DFT results

cubic V3TiCN3 [Pm-3m]
functional: LAK
atomic volume: 9.2 Å3/atom

orthorhombic InV2Hf3 [Cmmm]
functional: MACE-MPA-0 (machine-learned potential)
formation energy: 0.03 eV/atom

Cs2AlGaF8 [I4/mmm]
functional: HSE06
calculated band gap: 8.52 eV

Ta2V3Fe [R-3m]
functional: r²SCAN
remark: without LO-TO splitting
highest phonon wavenumber at q = 0 (without LO–TO splitting): 416 cm⁻¹